Rb4IrS4 (space group C2/m) by TASK (remark: not the ground state) → largest spin moment on one atom 1.579 μB